crystal & functional & remark & result \\
\hline
amorphous C58Si42 at 2.608 g/cm³ & r2SCAN+rVV10 & a learned potential made the glass & Young's modulus 247 GPa; mean bond length 1.868 Å; formation energy 0.348 eV/atom; pressure -8.1 GPa \\
Si:H glass (9 at.% H, ρ = 2.249 g/cm³) & r2SCAN+rVV10 & a learned potential made the glass & Young's modulus 105 GPa; mean coordination 4.00; mean bond length 2.350 Å; formation energy 0.251 eV/atom; pressure 0.84 GPa \\
amorphous Si85H10B5 at 2.246 g/cm³ & r2SCAN+rVV10 & a learned potential made the glass & Young's modulus 108 GPa; mean bond length 2.321 Å; formation energy 0.256 eV/atom; pressure 0.93 GPa \\
Si₀.₁₅₉C₀.₈₄₁:H glass (31 at.% H, ρ = 2.476 g/cm³) & r2SCAN+rVV10 & a learned potential made the glass & Young's modulus 241 GPa; mean coordination 3.70; mean bond length 1.653 Å; formation energy 0.306 eV/atom; pressure 15 GPa \\
amorphous C72Si28 at 2.741 g/cm³ & r2SCAN+rVV10 & a learned potential made the glass & Young's modulus 267 GPa; mean bond length 1.733 Å; formation energy 0.524 eV/atom; pressure 4.0 GPa \\